First-principles data

formula; symmetry; case; method; result
CrRhF6; R-3; temperature: 300, mass of: Rh, mass: 27.0; Boltzmann equation in the hybrid HSE06, with Rh's mass set to 27; "mean width of the phonons, as a share of their frequency, at 300 K by the Boltzmann equation in HSE06, with one element's mass changed 1.19 %; share of the lattice thermal conductivity that is tunnelling between modes at 300 K by the Boltzmann equation in HSE06, with one element's mass changed 1.91 %; share of the heat-carrying phonons' scattering that is by four-phonon collisions at 300 K by the Boltzmann equation in HSE06, with one element's mass changed 7.7 %; free path beyond which half of the heat is carried at 300 K by the Boltzmann equation in HSE06, with one element's mass changed 42.9 nm"
ScAl3Se6; P-31c; -; r²SCAN; bulk modulus 16 GPa
Hf6N15Sc8Zn; C2/m; -; r2SCAN, for the best-conducting or the mean polarisation; energy of the lowest plasmon for the best-conducting or the mean polarisation 2.04 eV
O6STi2Tl6; C2/m; element: S; r2SCAN, initial state alone; "mean initial-state estimate of the S 2p3/2 binding energy 159.72 eV; range of the initial-state estimates of S 2p3/2 over the sites 0.00 eV"